{"compound": "Ni atom dissolved interstitially in amorphous Y2O3", "system": "+1 charge state, average over supercells", "method": "r²SCAN", "remark": "a learned potential made the glass", "Bader charge of Ni (at the start of migration) [e]": 0.56, "net spin moment (at the start of migration) [μB]": 1, "distance from Ni to its nearest atom (at the start of migration) [Å]": 1.87, "strain energy of the glass (at the start of migration) [eV]": -0.91}
{"compound": "Br-substituted GaN(0001) (5.7 OH replaced per nm², top Ga initially 75% OH-capped and 25% H2O-capped)", "system": "reaction OH(surface) + 1/2 Br2(g) → Br(surface) + 1/2 O2(g) + 1/2 H2(g), periodic surface cell, 1.05 nm² in area", "method": "RPBE//r2SCAN+rVV10", "remark": "not checked against measurements; a rebuilt layer, which a real surface needn't reach; the polar slab has an unscreened field; the starting surface has a lower form", "mean reaction energy (from zero up to this coverage) [eV]": 1.29}
{"compound": "bare Ta(110) substrate", "system": "ordered monolayer of the amine C18H39N (R-NH2 → RNH2*, R = octadecyl), molecular coverage 3.72 nm⁻², 2 per periodic cell", "method": "rev-vdW-DF2", "remark": "this kind of calculation missed its lab check", "monolayer thickness (from the uncoated surface's top atom to the molecules', not counting H) [Å]": 17.1}
{"compound": "wurtzite aluminum nitride", "space_group": "No. 186", "system": "complex formed by a Mg-on-Al substitution and a Mg-on-Al substitution (MgAl–MgAl), q = 0, S = 1, approx. Cs point group", "method": "r2SCAN on HSE06 geometries", "net spin on all the Al atoms [electrons]": -0.01, "net spin on all the Mg atoms [electrons]": 0.05, "net spin on all the N atoms [electrons]": 1.96}
{"compound": "surface reaction Co(CO)3(NO)(a) → Co(CO)3(a) + NO(a) on Si-terminated CoSi2(111) with N preadsorbed at 5.4 atoms nm⁻²", "system": "slab area 1.12 × 10⁻¹⁴ cm² per cell", "method": "RPBE//rev-vdW-DF2", "remark": "the layer has a lower arrangement that the search missed; the barrier may be too high, as the path starts above the reactants' lowest state; the saddle has no imaginary mode on a rigid slab; the surface itself rearranges; the layer rearranges into a higher form than its reference, and a lower one may exist; may include a further rebuilding of the surface; the layer is metastable; the clean surface's value is doubtful; it binds differently on the clean surface", "energy of the transition state less that on the clean surface, both relative to the gas [eV]": -0.15}
{"compound": "ruthenium (10-10) surface, bare before adsorption, with 1.1 × 10¹⁴ S atoms/cm² adsorbed", "system": "reaction H2S(g) → S(surface) + H2(g), periodic surface cell, 0.92 nm² in area", "method": "RPBE//r2SCAN+rVV10", "remark": "r2SCAN+rVV10 missed its lab check; r2SCAN+rVV10's magnetism here may be an artefact", "mean reaction energy (from zero up to this coverage) [eV]": -2.25}
{"compound": "uncovered (111) face of Y2O3 in its bixbyite form", "system": "O atom (in C5HF6O2; bonded to C, and to 2 Y of the surface) of reacted hexafluoroacetylacetone (enol) (split into C5HF6O2 (on Y) and H (on O)), θ = 0.52 nm⁻²", "method": "PBEsol ΔSCF on r2SCAN+rVV10 geometries", "remark": "its lab check passed, but had no case like this; other products may be lower; less sure, as electrons probably drifted into a level that the hole pulls down", "core-level O 1s binding energy (from the vacuum level of the adsorbate-free surface, calibrated to one measured line) [eV]": 537.38, "core-level O 1s binding-energy shift (relative to the substrate's own line) [eV]": 3.34}
{"compound": "bare NiSi(010), in the setting Pnma, whose b is the shortest axis", "system": "surface Si atom (bonded to 4 Ni and Si, and to N of the adsorbate; 0.1 Å above the adsorbate-free surface's top heavy atom; one of 3 alike) beside reacted Sn(NMe2)4 (split into C6H18N3Sn (on Ni and Si) and C2H6N (on Si)), coverage 0.44 per nm²", "method": "r2SCAN ΔSCF on r2SCAN+rVV10 geometries", "remark": "its lab check passed, but had no case like this; the thin slab distorts; the surface is metastable, as it has a lower form; other products may be lower", "core-level Si 2p3/2 binding energy (from the Fermi level, calibrated to one measured line) [eV]": 99.72, "core-level Si 2p3/2 binding-energy shift (relative to the substrate's own line) [eV]": 0.15, "initial-state part of the Si 2p3/2 shift (relative to the substrate's own line) [eV]": 0.05, "final-state (screening) part of the Si 2p3/2 shift (relative to the substrate's own line) [eV]": 0.10}
{"compound": "Pd on Ru's site in amorphous Ru70Ta30", "system": "mean over sites", "method": "r²SCAN", "remark": "a learned potential made the glass", "Bader charge of Pd [e]": -0.64, "Bader volume of Pd [Å³]": 15.7, "magnetic moment of Pd [μB]": 0, "distance from Pd to its nearest atom [Å]": 2.55}
{"compound": "the gas-phase protolysis AlH(CH3)(OH) + H2O → AlH(OH)2 + CH4", "method": "ωB97M-V//ωB97X-D3(BJ)", "Eckart tunneling factor at the highest transition state (100 °C)": 1, "Eckart tunneling factor at the highest transition state (200 °C)": 1, "Eckart tunneling factor at the highest transition state (300 °C)": 1, "Eckart tunneling factor at the highest transition state (400 °C)": 1}
{"compound": "HZO (HfZrO4)", "space_group": "No. 7", "system": "complex formed by a Ti-on-Hf substitution and an Y-on-Zr substitution (TiHf–YZr), polar orthorhombic phase, Hf and Zr in alternate (001) planes, charge 0, spin 1/2, about C1 symmetry, nucleus: O with 1 Ti at 1.93 Å, 1 Zr at 2.29 Å and 1 Hf at 2.46 Å, 2.23 Å from the atom with the most spin", "method": "HSE06", "remark": "a lower, rearranged state exists", "net p spin on the atom (in its PAW sphere) [electrons]": 0.419}
{"compound": "vitreous Ta2O5", "system": "reaction Ta-O + CH3OH → Ta-OCH3 + H-O of one molecule with one Ta-O bond, initial state with the molecule next to one 1.9 Å bond chosen for a low-lying TS, where the attacked Ta has 6 O neighbors and the leaving O has 2 Ta, at 130° to that bond", "method": "r2SCAN+rVV10", "remark": "a learned potential made the glass; other bonds change too", "Bader charge of the attacked Ta [e]": 2.96, "Bader charge of the leaving O [e]": -1.15, "Bader charge of the molecule's O [e]": -1.22, "Bader charge of the transferred H [e]": 0.65}